DFT results

compound; symmetry; case; functional; remark; result
amorphous SiO2 with 4.1 OH per nm²; -; "reaction O-H* + O-Y(OH)2* → (O)2Y(OH)* + H2O (condensation; following O-H* + YCp3 → O-Y(C5H5)2* + CpH and then O-Y(C5H5)2* + H2O → O-Y(C5H5)(OH)* + CpH and then O-Y(C5H5)(OH)* + H2O → O-Y(OH)2* + CpH; the grafted Y is bonded to two O and one OH of the surface), 1.45 nm² cell"; RPBE//r2SCAN+rVV10; "not checked against measurements; a surface group had already gained or lost an atom, unlike in the equation; may be largely strain; one patch of a glass that a learned potential made; the starting fragment isn't quite the equation's"; "reaction energy (to the separated products) 0.67 eV; reaction energy (to the adsorbed products, before desorption) 0.08 eV; desorption energy of the gaseous product 0.59 eV"
amorphous gallium zinc oxide with an atomic Ga:Zn ratio of 1:5; -; "Ga atom (with a share of the trapped electrons; neighbours O at 1.85, 1.85 and 1.90 Å; nearest metal Zn at 2.53 Å; 2.56 Å from the defect) at interstitial H (charge -1; as a hydroxyl; nearest metals Zn at 2.3 Å, Zn at 2.4 Å, Zn at 2.6 Å, Ga at 2.6 Å and Zn at 2.6 Å)"; HSE06 ΔSCF on r2SCAN geometries; "not checked against measurements; a learned potential made the glass; metals trap two of the electrons, and in HSE06 such forms are almost never as stable as charge +1; includes a lasting rearrangement of the glass; without the cell's charged background, about 0.2 eV higher per unit of positive charge"; core-level Ga 2p binding-energy shift (relative to its element's mean in the defect-free film) -0.22 eV
4H-silicon carbide; P6_3mc, hexagonal; Cl on the C site complexed with Ga on the Si site, in its lowest form at each charge; HSE06; "its two charges lie on unlike sites or axes; not checked against measurements"; "transition level above the valence band top at a hydrostatic volume change of -1.5% (+2/+1) 2.202 eV; transition level above the valence band top at a hydrostatic volume change of +1.5% (+2/+1) 2.148 eV; transition level above the valence band top at -2% biaxial strain in the (001) plane (+2/+1) 2.240 eV; transition level above the valence band top at +2% biaxial strain in the (001) plane (+2/+1) 1.915 eV; transition level above the valence band top at -1% strain under uniaxial stress along [100] in the most favourable orientation (+2/+1) 2.130 eV; transition level above the valence band top at +1% strain under uniaxial stress along [100] in the most favourable orientation (+2/+1) 2.115 eV"
silicon-doped rocksalt ZnO, dopant site fraction 2.08%, compensating cation-vacancy site fraction 2.08%; -; stress-free, one quasi-random Zn46SiO48 cell; HSE06 on r2SCAN+rVV10 geometries; not checked against measurements; "highest filled level relative to the wurtzite phase's (aligned at the anions) -0.12 eV; lowest empty level relative to the wurtzite phase's (aligned at the anions) 0.25 eV"
reaction HCOOH* → HCO* + OH* on Ru(0001) precovered with 1.9 (MeCp) per nm²; -; 1.59 nm² cell; r2SCAN+rVV10//rev-vdW-DF2; "the same calculation in rev-vdW-DF2 missed its lab check on clean surfaces' barriers; the clean surface's cell may differ in width"; energy of the transition state less that on the clean surface, both relative to the gas 0.10 eV
alpha-gallium nitride; -; Ir in an interstitial position, charge +2, spin 1/2, about Cs symmetry, nucleus: Ga with 3 N at 1.86 to 2.08 Å and 1 Ir at 2.33 Å, 2.33 Å from the atom with the most spin, mean of 2 alike; HSE06; "this charge is never the stable one; the isotropic part lacks core polarization"; "principal ⁶⁹Ga hyperfine value (smallest in size) -11.1 MHz; principal ⁶⁹Ga hyperfine value (middle in size) -15.6 MHz; principal ⁶⁹Ga hyperfine value (largest in size) -17.4 MHz"
baddeleyite-type hafnia; -; Er on the Hf site, charge -1, no free-carrier scattering, 1e20 defects/cm³, averaged over directions; PBEsol (partly with r2SCAN force constants) + T-matrix and Boltzmann transport; "the same calculation in r2SCAN missed its lab check on dopants that give free carriers; the defect's scattering is probably a little low; the host's anharmonic force constants fit less well than usual"; "lattice thermal conductivity at 200 K 20.9 W/(m K); lattice thermal conductivity at 400 K 9.31 W/(m K); lattice thermal conductivity at 600 K 6.22 W/(m K)"
InAlP2; P-4m2; H on P's site, with the pure elements as reservoirs; HSE06; not checked against measurements; "formation energy with Fermi level in mid gap 3.02 eV; most stable charge with Fermi level in mid gap 0.00 e; formation energy with Fermi level at valence band top (charge +2) 1.47 eV; formation energy with Fermi level at valence band top (charge 0) 3.02 eV; formation energy with Fermi level at valence band top (charge -1) 4.74 eV; formation energy with Fermi level at valence band top (charge -2) 6.74 eV"
the gas-phase protolysis B(CH3)2(OH) + H2O → B(CH3)(OH)2 + CH4; -; -; transition-state theory with Eckart tunneling on PW6B95-D3(BJ)//ωB97X-D3(BJ); the same calculation in ωB97M-V missed its lab check on rates; "log10 of the rate constant in cm³ molecule⁻¹ s⁻¹ (100 °C, high-pressure limit) -30.8; log10 of the rate constant in cm³ molecule⁻¹ s⁻¹ (200 °C, high-pressure limit) -27.3; log10 of the rate constant in cm³ molecule⁻¹ s⁻¹ (300 °C, high-pressure limit) -24.9; log10 of the rate constant in cm³ molecule⁻¹ s⁻¹ (400 °C, high-pressure limit) -23.1"
unfunctionalized NiAl(110); -; ordered monolayer of the phosphonic acid C6H7O3P (R-PO(OH)2 → RPO3H* + ½ H2, R = phenyl); r2SCAN+rVV10 on rev-vdW-DF2 geometries; "not checked against measurements; a small difference, which magnifies errors"; reaction energy per added molecule (on going from 3.46 to 4.33 per nm², negative if favourable) -2.7 eV
dissociation of adsorbed MoO2Cl2 into MoO2Cl* and Cl* on Si-terminated MoSi2(112) (tetragonal phase) bearing 4.0 N(CH3)2 per nm²; -; 1.24 nm² cell; harmonic transition-state theory on r2SCAN+rVV10//rev-vdW-DF2; "the same calculation in rev-vdW-DF2 missed its lab check on clean surfaces' barriers; the surface itself rearranges; it may split as it lands; the saddle has no imaginary mode on a rigid slab; may be too fast, as any rise to the separated fragments isn't counted"; "log10 of the forward rate constant in s⁻¹ (200 °C) 10.0; log10 of the forward rate constant in s⁻¹ (300 °C) 10.5; log10 of the forward rate constant in s⁻¹ (400 °C) 10.8"
bare Ni(111); -; ordered monolayer of the phosphonic acid C12H11O3P (R-PO(OH)2 → RPO3H* + ½ H2, R = biphenyl-4-yl), 3.21 molecules per nm², 1 per cell; rev-vdW-DF2; this kind of calculation missed its lab check; monolayer thickness (from the uncoated surface's top atom to the molecules', not counting H) 9.2 Å
Si(111), with one OH on each top Si atom; -; reaction O-H* + InMe3 → O-InMe2* + CH4 (first ligand exchange), 1.15 nm² cell; r2SCAN+rVV10; -; "zero-point correction to the activation barrier (from the adsorbed state) -0.10 eV; zero-point correction to the transition-state energy (relative to the separated reactants) -0.03 eV; zero-point correction to the adsorption energy before reaction 0.06 eV; zero-point correction to the reaction energy (from the separated reactants to the separated products) 0.06 eV"
a Ga vacancy near the interface of SiO2 on GaN(1-100); -; 1.5 Å into the GaN from interface 2, at a site bonded to 4 N, Fermi level at the VBM of GaN, against α-Ga; r2SCAN; "one site in one model; the defect moves or rebonds away from this site; not checked against measurements"; "formation energy (charge +3) 6.89 eV; formation energy (charge +2) 7.08 eV; formation energy (charge +1) 7.15 eV"
the reaction Ir(MeCp)(chd)* → Ir(MeCp)* + chd* on Ir(211) precovered with 7.7 NH per nm²; -; 1.82 nm² cell, chd: 1,3-cyclohexadiene; optB88-vdW//rev-vdW-DF2; "the same calculation in rev-vdW-DF2 missed its lab check on clean surfaces' barriers; an adsorbate's ring lies on the surface, and has nearly left its metal; the barrier may be far too high, as the path may not begin at the reactant's lowest pose; a lower path may have been missed; DFT didn't follow the whole path"; activation barrier from the adsorbed reactant 1.87 eV
reactant complex of the gas-phase abstraction Ni(dmap)2 + OH → Ni(CH3N(CH2)CH2CH(CH3)O)(dmap) + H2O; -; "doublet; dmap: 1-dimethylamino-2-propoxide"; r2SCAN-D4//ωB97X-D3(BJ); not checked against measurements; enthalpy at 298 K relative to the separated reactants -186.3 kJ/mol
amorphous In-Ga-Zn oxide (In:Ga:Zn = 4:1:1); -; "In atom (neighbours O at 2.12, 2.14, 2.18, 2.21 and 2.25 Å; nearest metal In at 3.27 Å; 4.9 Å from the defect) at an O vacancy (charge +1; the missing O was bonded to 2 In, 1 Ga and 1 Zn; nearest metals Zn at 1.9 Å, Ga at 2.0 Å, In at 2.5 Å, In at 2.7 Å and Ga at 3.2 Å)"; LAK on r2SCAN geometries; "not checked against measurements; a learned potential made the glass; the structure isn't a minimum in HSE06; the isotropic part lacks core polarization; this form is never the stable one in HSE06"; "isotropic ¹¹⁵In hyperfine coupling 33.8 MHz; principal ¹¹⁵In hyperfine value (smallest in size) 31.5 MHz; principal ¹¹⁵In hyperfine value (middle in size) 31.7 MHz; principal ¹¹⁵In hyperfine value (largest in size) 38.1 MHz"
gas-phase proton-transfer reaction HfFI3 + HI → HfI4 + HF; -; -; r2SCAN-D4//ωB97X-D3(BJ); the same calculation in ωB97M-V missed its lab check on transition metals' reaction enthalpies; reaction enthalpy at 298 K 44.4 kJ/mol
m-zirconium dioxide; -; Sc on the Zr site complexed with an O vacancy, charge +2, spin 1/2, on the O site with 3 Zr at a mean 2.09 Å, about C1 symmetry, nucleus: O with 2 Zr at 2.05 to 2.18 Å and 1 Sc at 2.11 Å, 2.51 Å from the atom with the most spin; HSE06; -; "isotropic ¹⁷O hyperfine coupling a -24.0 MHz; axial ¹⁷O hyperfine coupling b (A∥ = a + 2b) -19.8 MHz; quadrupole coupling eQVzz/h of ¹⁷O 1.79 MHz; field-gradient asymmetry η 0.39; net spin on the atom (in its Voronoi cell) 0.116 electrons; net s spin on the atom (in its PAW sphere) 0.004 electrons"
a-SrTiO3; -; reaction Sr-O + H2 → Sr-H + H-O of one molecule with one Sr-O bond, at one 2.54 Å bond picked for a low transition state, with the attacked Sr bonded to 7 O, and the leaving O to 1 Ti and 3 Sr at angles of 100°, 104° and 146° to the bond; rev-vdW-DF2 on r2SCAN+rVV10 geometries; "barely checked against measurements; a learned potential made the glass; other bonds change too; probably about 0.2 eV too low, to judge by coupled cluster on molecules; the search is unsure in glasses with a metal; reducing the cations instead may be far more favourable; the attacked bond doesn't fully break"; transition-state energy (relative to the free gas and the empty glass) 0.38 eV
polar Pca2₁ ZrO2 containing Na on 6.25% of cation sites together with compensating O-site vacancies on 4.69% of O sites; -; stress-free, one quasi-random Zr30Na2O61 cell; PBEsol; not checked against measurements; "lattice constant a 5.234 Å; lattice constant b 5.060 Å; lattice constant c 5.123 Å"
gaseous ZrCl4(NCMe)⁻; -; doublet, rearranged, anion of: (acetonitrile)tetrachlorozirconium; ωB97X-D3(BJ); -; "shortest Zr-Cl distance 2.401 Å; Zr-N distance 2.326 Å"
Ti2N; P42/mnm; B trapped at a vacancy of Ti, B next to 1 N, including the vacancy's formation, B taken from B2H6 with release of H2, removed Ti referred to the pure element; RPBE on rescaled r2SCAN geometries; not checked against measurements; "solution energy (without zero-point energy) 4.00 eV; solution energy (with zero-point energy from r2SCAN) 3.66 eV"
La/H co-doped HfO2 (antipolar o-phase, Pbca, 6.25% La on cation sites, 3.12% H on anion sites); -; stress-free, one quasi-random Hf30La2O62H2 cell; r2SCAN+rVV10; -; "effective coordination number of H 2.9; mean bond length of H 2.093 Å"
reaction Mo(CH2CHCH2)Cp(CO)2* → Mo(CH2CHCH2)(CO)2* + (Cp)* on Mo(321) precovered with 10.8 NH per nm²; -; 1.67 nm² cell; harmonic transition-state theory on r2SCAN+rVV10//rev-vdW-DF2; "the same calculation in rev-vdW-DF2 missed its lab check on clean surfaces' barriers; the path may rise further; only an estimate, as no saddle converged; may be too fast, as any rise to the separated fragments isn't counted"; log10 of the reaction probability per collision from the gas (300 °C, if the layer doesn't block it) -14.9
Mo(110)/a-SiO2/Mo(110) stack with 1.8 extra O atoms per nm²; -; "added B atom (bonded to 2 O at 1.39 to 1.40 Å and 3 Mo at 2.27 to 2.67 Å; 1.7 Å into the amorphous SiO2 from the electrode's outer plane) at interstitial B (1.7 Å into the amorphous SiO2 from the electrode's outer plane) in a stack"; PBEsol ΔSCF on r2SCAN geometries; "atoms' shifts narrowly missed their lab check; one small model of the interface; the stack has a lower, rebuilt form; includes a wider rearrangement of the stack; the oxide's binding energies are probably too high"; core-level B 1s binding energy (from the Fermi level, calibrated to one measured line) 191.07 eV
an As dangling bond (backed by two Ga) near the interface of Al2O3 on As-terminated GaAs(001); -; 0.7 Å into the GaAs from interface 1, the upper As-terminated (001) face of GaAs against Al2O3, total charge -1, reaction: As-H + H in a bond of the channel → bare As + H2; HISS; "one path at one site in one model; the bonds that change differ from those named; the H2 is bound to the site; an end point may not be fully relaxed; not checked against measurements"; energy of the initial state relative to the neutral dangling bond alone, H2 in the gas and an electron at the conduction edge of GaAs -1.92 eV
the fourth transition state in the aqueous cleavage of the Ge-Ge bond of Ge(OH)2F-GeH3 (a cluster model of germanium) by F⁻; -; "3 further explicit waters, etchant at 1 mol/L, associative path; at this point: 2 H transfers"; ωB97M-V/SMD//B3LYP-D4; -; "intrinsic atomic orbital charge on the central Ge 1.82 e; intrinsic atomic orbital charge on the leaving Ge -0.33 e"
amorphous indium zinc oxide with an atomic In:Zn ratio of 1:2; -; "H atom (neighbours Zn at 1.66 Å (which has 3 O), In at 2.37 Å (5 O); nearest O at 2.57 and 2.64 Å) at an O vacancy with one H 2.5 Å away (charge -1; as H on metal; the missing O was bonded to 1 In and 3 Zn; the metals nearest to the vacant site are In at 1.6 Å, Zn at 1.8 Å, Zn at 1.8 Å, Zn at 2.1 Å and In at 3.4 Å)"; HSE06 on r2SCAN geometries; "such values missed their lab check, which had only other elements; a learned potential made the glass; it may ionize in a larger cell; metals trap two of the electrons, and in HSE06 such forms are almost never as stable as charge +1"; "quadrupole coupling C_Q of ²H 0.050 MHz; field-gradient asymmetry η 0.13"
amorphous indium gallium oxide with an atomic In:Ga ratio of 1:5; -; O atom (bonded to 3 Ga at 1.85 to 1.94 Å), defect-free, quenched sample 3; r2SCAN with semicore states; "such values missed their lab check; a learned potential made the glass"; quadrupole coupling C_Q of ¹⁷O 6.18 MHz
wurtzite ZnO with Li on 25% of the cation sites and Ga on 25% of the cation sites; -; stress-free, one quasi-random Zn24Li12Ga12O48 cell, uniform polarization reversal through the layered hexagonal structure; r2SCAN; "the same calculation in r2SCAN+rVV10 missed its lab check; real films switch at far lower fields"; "intrinsic coercive field from the path's steepest slope (forward) 15.4 MV/cm; intrinsic coercive field from the path's steepest slope (backward) 15.2 MV/cm"
amorphous indium gallium oxide with an atomic In:Ga ratio of 2:1; -; "O atom (bonded to 3 In and 1 Ga; 3.61 Å from the defect) at interstitial H (charge +1; as a hydroxyl; nearest metals In at 2.5 Å, In at 2.6 Å, In at 2.8 Å, Ga at 2.8 Å and In at 3.1 Å)"; LAK on r2SCAN geometries; "such values missed their lab check; a learned potential made the glass; the sign means little, as η is near 1"; quadrupole coupling C_Q of ¹⁷O 2.32 MHz